We ran PET-MAD-S 1.6 (machine-learned potential) on monoclinic Ge$_{2}$BiSbTe$_{4}$Se (space group Cm, monoclinic) (remark: doubtful: the cell and its end members may not have kept one structure) and found that its mixing enthalpy with respect to Cm Ge$_{2}$BiSbTe$_{5}$ and Cm Ge$_{2}$BiSbSe$_{5}$ is 0.981 meV/atom.